Within Boltzmann equation in r2SCAN, ZrNiGa in P-62c, no. 190 (temperature: 300) (remark: without scattering by electrons; metallic, and in good metals electrons carry most of the heat; the lattice part leaves out scattering by electrons, so may be too high) is found to have a mean lattice thermal conductivity at 300 K by the Boltzmann equation in r2SCAN of 5.16 W/(m K), a lattice thermal conductivity in its worst direction at 300 K by the Boltzmann equation in r2SCAN of 4.96 W/(m K) and a ratio of the best direction's lattice thermal conductivity to the worst's at 300 K by the Boltzmann equation in r2SCAN of 1.12.
Within Boltzmann equation in r2SCAN, tetragonal MoSi2 (temperature: 300) (remark: without scattering by electrons; metallic, and in good metals electrons carry most of the heat; the lattice part leaves out scattering by electrons, so may be too high) is found to have a mean lattice thermal conductivity at 300 K by the Boltzmann equation in r2SCAN of 39.64 W/(m K), a lattice thermal conductivity in its worst direction at 300 K by the Boltzmann equation in r2SCAN of 36.26 W/(m K) and a ratio of the best direction's lattice thermal conductivity to the worst's at 300 K by the Boltzmann equation in r2SCAN of 1.28. Measurements on it find a thermal conductivity of 49 W/(m K) (tetragonal).